Hf3Sn5S12 in R-3m, element: Sn | r²SCAN+rVV10 | ¹¹⁹Sn IS range over all sites: 2.18 mm/s | quadrupolar splitting (QS) of tin-119: 1.68 mm/s